First-principles data

## dissociation of adsorbed Ir(cyclo[C(CH2)CHCHCHCH]) into Ir* and cyclo[C(CH2)CHCHCHCH]* on Ir(100)
RPBE//rev-vdW-DF2 results
remark: an adsorbate's ring lies on the surface, and has nearly left its metal
transition-state energy relative to the adsorbed reactant: 1.56 eV

## H transfer from adsorbed CH3OH to the surface, leaving adsorbed CH2OH, on Rh(111) already bearing 1.9 MeCp ligands per square nanometer, in-plane cell area 1.57 nm²
optB88-vdW//rev-vdW-DF2 results
remark: the same calculation in rev-vdW-DF2 missed its lab check on clean surfaces' barriers
transition-state energy relative to the adsorbed reactant: 0.72 eV
E_a,rev (from separately adsorbed products): 0.74 eV

## Ru(C6H6)* dissociation to Ru* + C6H6* over Al/Ru-terminated RuAl(110)
RPBE//rev-vdW-DF2 results
transition-state energy relative to the adsorbed reactant: 1.65 eV

## decomposition of surface-bound MoBr4 to surface-bound MoBr3 and Br on Mo(110) with 14.3 coadsorbed Zn atoms per nm², in-plane cell area 1.12 nm²
r2SCAN+rVV10//rev-vdW-DF2 results
remark: the same calculation in rev-vdW-DF2 missed its lab check on clean surfaces' barriers
transition-state energy relative to the adsorbed reactant: 0.85 eV
E_a,app (from the gas-phase reactant): -2.30 eV

## NH3* → NH2* + H* on EtCp-precovered Ru(10-15) (1.8 EtCp/nm²), in-plane cell area 1.69 nm²
optB88-vdW//rev-vdW-DF2 results
remark: the same calculation in rev-vdW-DF2 missed its lab check on clean surfaces' barriers
transition-state energy relative to the adsorbed reactant: 0.96 eV
E_a,rev (from separately adsorbed products): 1.65 eV